DFT results

1. ZnGaSe2 (Pm): r2SCAN+rVV10 magnetic moment per atom 0.0 μB/atom
2. Y2MgO4 (P21/c): r²SCAN crystal density 4.84 g/cm3, cohesive energy 6.56 eV per atom
3. alpha-Fe2O3 (R-3c): HSE06 fit to orders, Monte Carlo (remark: classical, and 1070 K with the quantum factor) Néel temperature from HSE06 energy mapping 763 K; vs lab value: Néel temperature = 955 K (hematite (α), weakly ferromagnetic or antiferromagnetic)
4. ordered Sc0.5Al0.5NbN2 (10-10) surface (P-3m1): r²SCAN work function Φ 3.2 eV
5. ZrSc4N2 (Cmc21): r²SCAN (remark: the magnetic order is undecided) magnetic moment per atom 0.1 μB/atom
6. BaNb2Ni (P4bm): r²SCAN atomic volume 29 Å³ per atom
7. ZnHfN2 (Pca21): r²SCAN atomic volume 14 Å³ per atom
8. CeKCl3 (Pnma): r2SCAN+U crystal density 3.14 g/cm3, energy relative to the most stable decomposition products 101 meV/atom
9. Al8Ni5Na5O24 (Amm2): r²SCAN (remark: the magnetic order is undecided) largest atomic magnetic moment 1.98 Bohr magnetons, magnetic polarization J 0.08 T, absolute value of the spin polarization at EF 95 %, min(E_non-FM) − EFM 0.0 meV per magnetic atom
10. Bi2MnO4 (P21/c): HSE calculated minimum direct band gap 2.65 eV
11. MnNaOF2 (Cmcm): r2SCAN+U ΔHf -2.6 eV per atom
12. VFeZnO4 (Imma): r2SCAN+U ΔHf -2.0 eV per atom
13. K3Ti4(CN2)8 (P-3m1), double counting: fixed, bands: r2scan, kelvin: 600: r2SCAN+DMFT at 600 K with a fixed double counting, paramagnetic calculated paramagnetic-phase band gap from dynamical mean-field theory 0.0 eV, DMFT long-time local moment along one axis in the paramagnetic state, maximum over sites 0.50 Bohr magnetons, maximum instantaneous local moment along a single axis (DMFT) 1.41 Bohr magnetons
14. Cd3PtO6H6F2 (C2/m): G0W0@HSE06 minimum direct G0W0 band gap (HSE06 starting point) 4.97 eV, difference between the lowest direct and fundamental band gaps (E_dir − Eg) from G₀W₀ on top of HSE06 0.00 eV
15. Mo2VC2 (R-3m): GGA-PBEsol ΔHf -0.3 eV per atom
16. AlWO5 (Pmm2): r2SCAN+rVV10 (remark: the magnetic order is undecided) magnetic moment per atom 0.1 μB/atom
17. BiCu2Pd (P1): r2SCAN+rVV10 ΔHf -0.1 eV per atom
18. Tc3Bi4O12 (Aea2): HSE largest atomic magnetic moment 1.62 Bohr magnetons, magnetic polarization J 0.00 T, min(E_non-FM) − EFM -98 meV per magnetic atom
19. CoMgC (P42/mmc): r²SCAN crystal density 4.32 g/cm3, energy relative to the most stable decomposition products 297 meV/atom, cohesive energy 4.39 eV per atom, Fermi-level density of states 0.07 per eV per atom
20. Sn4FeTa (P4/nbm): r²SCAN largest atomic magnetic moment 2.66 Bohr magnetons, magnetic polarization J 0.00 T, absolute value of the spin polarization at EF 0.00 %, min(E_non-FM) − EFM -108 meV per magnetic atom
21. TcSc2O5 (C2/c): HSE calculated band gap 2.5 eV
22. Re3WC4 (P-6m2): r²SCAN crystal density 16.29 g/cm3, cohesive energy 7.55 eV per atom, Fermi-level density of states 0.371 per eV per atom
23. SiB2O5 (C2221): r2SCAN+rVV10 crystal density 2.35 g/cm3, energy relative to the most stable decomposition products 46 meV/atom, cohesive energy 6.67 eV per atom
24. Fe2CrEr2Ge5 (Ibam): r²SCAN shear modulus μ 60 GPa, modulus of elasticity 150 GPa